DFT results

We ran rev-vdW-DF2 on HCOOH* dissociation to CHOH* and O* on the Ru(10-15) surface at a Cp precoverage of 1.8 nm⁻² (surface cell area 1.69 nm²) (remark: this method missed its lab check on clean surfaces' barriers; any barrier to entering the layer is left out) and found that its transition-state energy referenced to the vapour-phase reactant is -0.43 eV.